First-principles data

1. Os in P63/mmc, free-standing 0.86 nm thick (0001) film, 4 atomic layers: RPBE on rescaled r²SCAN geometries DOS at E$_{F}$ 0.786 states/(eV atom)
2. zinc blende indium monophosphide in F-43m, Fe substitutional on In, charge -1, 4 unpaired electrons, no free-carrier scattering, 1e20 defects/cm³: r²SCAN + T-matrix and Boltzmann transport (remark: this method missed its lab check on dopants that give free carriers; leaves out scattering by the defect's spin or reorientation) lattice thermal conductivity at 300 K with defect scattering from the mass difference only 41.6 W m⁻¹ K⁻¹
3. gas-phase dissociative electron attachment e⁻ + HfH(NMe2)3 → HfH(NMe2)2 + NMe2⁻: ωB97M-V//ωB97X-D3(BJ) (remark: not checked against measurements) thermochemical threshold at 0 K 3.86 eV
4. loss of SiH$_{3}$ from Ta(SiH$_{3}$)F$_{4}$ to give TaF$_{4}$ in the gas phase: PBE0-D3(BJ)//ωB97X-D3(BJ) (remark: not checked against measurements) bond dissociation energy D_0 2.27 eV
5. 2L MoS$_{2}$ (parallel, AbA/AbA), at -4% biaxial strain, sites lettered from the bottom, anions in capitals: r²SCAN+rVV10 (remark: not checked against measurements) stacking energy relative to AbA BcB 59.17 meV per unit cell, d$_{int}$ (distance between the layers' facing atomic planes) 3.705 Å
6. amorphous Al$_{2}$O$_{3}$ with 7.2×10¹⁴ OH/cm², reaction C6H5S* + H* → PhSH at a full inhibitor layer of benzenethiol (bound by PhSH + OH* → C6H5S* + H2O; 2.7 per nm²), 1.11 nm² cell: optB88-vdW//r²SCAN+rVV10 (remark: r2SCAN+rVV10 missed its lab check on layers' densities and losses; one patch of a glass that a learned potential made; the reference surface relaxed to a lower form; the slab has a lower form) E$_{a}$ 0.25 eV, energy of reaction to the adsorbed products -0.24 eV
7. amorphous In-Ga-Zn oxide (In:Ga:Zn = 1:3:6), In atom (bonded to 6 O at 2.11 to 2.36 Å), defect-free, quenched sample 4: r²SCAN with semicore states (remark: such values missed their lab check, which had only other elements; a learned potential made the glass) ¹¹⁵In nuclear quadrupole coupling constant (C_Q) 173 MHz
8. dissociative attachment process e + GaFCl → F + GaCl⁻ in the gas phase: B2GP-PLYP-D3(BJ)//ωB97X-D3(BJ) (remark: not checked against measurements) thermochemical threshold at 0 K 2.92 eV
9. SiFI3(a) → SiFI2(a) + I(a) on CoSi(100)-Co/Si: r²SCAN+rVV10//rev-vdW-DF2 (remark: not checked against measurements; the slab's lower magnetic state isn't used) energy change of the surface reaction, each species adsorbed on its own -0.57 eV
10. pristine MgO (100) facet, Al atom (bonded to 3 Cl, and to O of the surface) of intact adsorbed AlCl3, coverage 0.71 per nm²: HSE06 ΔSCF on r²SCAN+rVV10 geometries (remark: not checked against measurements) Al 2p3/2 BE shift from Al with 3 bonded Cl neighbors in AlCl$_{3}$ vapor -3.42 eV
11. elementary step CH$_{2}$C(O)CHC(CH$_{2}$)O* + * → CH$_{2}$C(O)CHC(CH)O* + H* on Rh(111): harmonic transition-state theory on r²SCAN+rVV10//rev-vdW-DF2 (remark: the same calculation in rev-vdW-DF2 missed its lab check on barriers; the slab's lower magnetic state isn't used) base-10 logarithm of the forward reaction rate constant in s⁻¹ at 200 °C 2.0, base-10 logarithm of the forward reaction rate constant in s⁻¹ at 300 °C 4.1, base-10 logarithm of the forward reaction rate constant in s⁻¹ at 400 °C 5.5, log₁₀(k_−1/s⁻¹), reverse step, per site with θ = 1 for each reacting adsorbate, T = 300 °C 7.5
12. cubic nickel disilicide in Fm-3m, random distribution of Ni on the Si sublattice, 12.1 per 100 lattice sites, or 18% of the Si sites, atoms at rest, averaged over directions: LDA + Kubo-Greenwood on PBEsol geometries (remark: not checked against measurements) residual resistivity ρ$_{0}$ 64.6 μΩ·cm, ratio of residual resistivity ρ$_{0}$ to defect content 5.3 μΩ cm per % of sites
13. Tc–Ag pair (neutral atoms, isolated), lowest electronic state found, relative to the separate atoms: scalar-relativistic Hartree-Fock (remark: not checked against measurements) E$_{int}$ at R = 2.4 Å 0.357 eV
14. a-InGaZnO$_{4}$ (cooling rate 3 K/ps), Zn atom (bonded to 4 O; 3.33 Å from the defect) at an O vacancy (charge 0; the missing O was bonded to 3 Ga; nearest metals Ga at 1.7 Å, Ga at 1.9 Å, Ga at 2.4 Å, Ga at 2.8 Å and Zn at 3.3 Å): LAK on r²SCAN geometries (remark: such values missed their lab check; a learned potential made the glass) ⁶⁷Zn quadrupole coupling constant (C_Q) 17.2 MHz
15. amorphous In-Ga-Zn oxide (In:Ga:Zn = 3:1:1), O atom (bonded to 2 In and 1 Zn; 2.11 Å from the defect) at interstitial H (charge -1; as a hydroxyl; nearest metals In at 2.5 Å, Zn at 2.7 Å, In at 2.7 Å, In at 2.8 Å and In at 3.1 Å): LAK on r²SCAN geometries (remark: such values missed their lab check; a learned potential made the glass; it may ionize in a larger cell; metals trap two of the electrons, and in HSE06 such forms are almost never as stable as charge +1; includes a lasting rearrangement of the glass; the sign means little, as η is near 1) ¹⁷O QCC (C_Q) 4.18 MHz
16. bare m-HfO$_{2}$(-111) with adsorbed WF$_{6}$, coverage 0.76 per nm², intact: RPBE-D3//r²SCAN+rVV10 (remark: not checked against measurements; at best metastable, as a reacted form is lower in r2SCAN+rVV10) adsorption energy, defined as E(adsorbate/surface) − E(surface) − E(free adsorbate) -1.71 eV
17. As–Os pair (neutral atoms, isolated), lowest electronic state found, positive if the Os end is positive: scalar-relativistic r²SCAN μ at 0.35 Å separation 1.10 D, μ at 0.4 Å separation -0.87 D, μ at 0.45 Å separation -1.93 D, μ at 0.5 Å separation -3.62 D, μ at 0.6 Å separation -3.54 D, μ at 0.7 Å separation -2.96 D
18. Ti(CH$_{3}$)Cl$_{3}$ + SiH$_{3}$ → Ti(CH$_{3}$)Cl$_{2}$ + SiH$_{3}$Cl reaction with all species adsorbed on Si-terminated TiSi$_{2}$(111) in the C54 structure: harmonic transition-state theory on rev-vdW-DF2 (remark: this method missed its lab check on barriers; a pose that displaces a surface atom is lower; a pose with a barely broken bond is lower) log₁₀(k_−1/s⁻¹), reverse step, per site with θ = 1 for each reacting adsorbate, T = 300 °C 7.5
19. ZrO$_{2}$ in the monoclinic P21/c phase, clamped to the polar phase's (011) plane at +2% biaxial strain, in its own lowest orientation: GGA-PBEsol (remark: not checked against measurements) calculated E$_{g}$ 3.84 eV
20. the gas-phase reaction MoCp2Cl2 → MoCpCl2 + Cp: a collision-limit estimate on ωB97M(2)//PBE0-D3(BJ) with Lindemann falloff (remark: not checked against measurements; far from the other functionals; the products need a change of spin) log₁₀ k$_{ub}$ (s⁻¹), upper bound at T = 300 °C and p(N$_{2}$) = 100 Pa -5.7
21. product-side complex on the gas-phase ligand-exchange pathway from WOF$_{4}$ + AlH$_{3}$ to WH(O)F$_{3}$ + AlH$_{2}$F, singlet: ωB97M-V//ωB97X-D3(BJ) (ωB97X-V for some structures) (remark: not checked against measurements) enthalpy at 298 K with respect to the infinitely separated reactants -170.9 kJ/mol
22. Si(111) with one H on each top Si atom, etch step (*Si)Ge(OH)3 + H2O(g) → *SiH + Ge(OH)4(g) (H2O breaking the last Ge-Si back bond), 1.15 nm² cell: ωB97M-V//r²SCAN+rVV10 (remark: r2SCAN+rVV10 missed its lab check on barriers) intrinsic activation energy (relative to the adsorbed reactant) 2.11 eV, E$_{TS}$ relative to the separated reactants 1.65 eV, reverse activation energy from the adsorbed products 1.68 eV
23. O interstitial in amorphous In-Zn-O (In:Zn = 1:3), at a site where it rests at charge 0 as a peroxide ion, with O bonded to Zn at 1.94 Å, Zn at 2.09 Å, In at 2.42 Å, and O bonded to Zn at 2.01 Å, In at 2.16 Å, Zn at 2.50 Å: DD-PBE0 (remark: a learned potential made the glass; not checked against measurements, and a related check on crystals missed; a single hole may be bound too weakly; one site in one model) E$_{CBM}$ - E(0/-) 0.42 eV, E$_{CBM}$ - E(-/2-) 0.91 eV, E(0/-) - E$_{VBM}$ 2.26 eV, E(-/2-) - E$_{VBM}$ 1.77 eV
24. gas-phase reaction Al(N(CH3)2)2(acac) → Al(N(CH3)2)(CH3N)(acac) + CH3, acac: acetylacetonate: optB88-vdW//PBE0-D3(BJ) (remark: not checked against measurements) reaction enthalpy at 298 K 348.4 kJ/mol
25. 4H-carborundum, complex of a Cl substitutional on C and a Si-site vacancy, 4H polytype, charge +2, spin 3/2, on the hexagonal site of Si and the quasi-cubic site of C, about Cs symmetry, nucleus: C with 3 Si at 1.84 to 1.85 Å, with the most spin, mean of 3 alike: HSE (remark: a state with opposed spins is lower; the ground state is unsure) A$_{iso}$(¹³C) 32.8 MHz, ¹³C anisotropic hyperfine parameter b (A∥ = a + 2b) 21.4 MHz, atomic spin population (Voronoi partitioning) 0.757 electrons, atomic s spin population ρ$_{s}$ (PAW sphere) 0.026 electrons, integrated p spin density inside the atomic PAW sphere 0.364 electrons
26. the gas-phase oxidative addition MoCp(CO)(NO) + H2 → MoH2Cp(CO)(NO): PW6B95-D3(BJ)//ωB97X-D3(BJ) (ωB97X-V for some structures) (remark: the same calculation in ωB97M-V missed its lab check on activation energies) transition-state enthalpy at 298 K (relative to the separated reactants, quintet path, step 1 of 2) 183.2 kJ/mol
27. amorphous sp²-bonded BN, one Ne atom, at one cell's bottleneck, in a ring of 7 B and 7 N atoms, centred 1.63 Å from the nearest atom of the undisturbed glass, closest contact Ne to N 2.33 Å: r²SCAN on r²SCAN+rVV10 geometries (remark: not checked against measurements; the glass is a bond-switching model; bonds of the glass change) permeation activation energy E$_{P}$ (maximum along the most favorable pathway through the glass, measured from the free gas) 1.71 eV, overall diffusion barrier along the optimal minimum-energy path (MEP) through the glass, referenced to the lowest-energy site 1.79 eV
28. gaseous GaEt⁺, doublet, cation of: ethylgallium: ωB97X-D3(BJ) Hirshfeld partial charge on gallium 0.74 e, ethyl ligand charge (Hirshfeld) 0.26 e, Hirshfeld spin density on Ga 0.42, spin population (Hirshfeld) of the ethyl fragment 0.58
29. Al(CH$_{3}$)$_{3}$* fragmentation step giving Al(CH$_{3}$)$_{2}$* + CH$_{3}$* on an W(110) slab: RPBE//rev-vdW-DF2 (remark: the saddle is mainly another motion than the bond's breaking; the top lies below the separated reactants or products) intrinsic activation energy of the surface step, from the adsorbed reactant -0.02 eV, transition-state energy referenced to the vapour-phase reactant -0.63 eV
30. amorphous InGaZnO_x (In/Ga/Zn molar ratio 5/1/6), O atom (bonded to 1 Ga and 3 Zn at 1.86 to 2.27 Å), defect-free, quenched sample 1: LAK on r²SCAN geometries (remark: such values missed their lab check; a learned potential made the glass) ¹⁷O QCC (C_Q) 2.56 MHz
31. reaction CHC* → C2* + H* on Si-terminated ZrSi2(021) (axes c < a < b): RPBE//rev-vdW-DF2 intrinsic activation energy of the surface step, from the adsorbed reactant 1.32 eV
32. NbPd2 in Immm: LAK (remark: not checked against measurements) resistivity–mean free path product for transport along a, constant-λ approximation 6.18 ×10⁻¹⁶ Ω m², resistivity–mean free path product for transport along b, constant-λ approximation 8.25 ×10⁻¹⁶ Ω m², ρ₀λ product along c (constant mean free path approximation) 15.1 ×10⁻¹⁶ Ω m², (ρ₀λ)_avg, average over transport directions, constant mean free path 8.60 ×10⁻¹⁶ Ω m²